With r2SCAN meta-GGA, we obtain for Hf incorporated on the Ti sublattice (Hf_{Ti}) in triclinic TiNb4WC4 in P-1 (1 in 4) a density of states N(E) averaged over approximately E_F ± 0.4 eV of 0.390 states/eV per atom.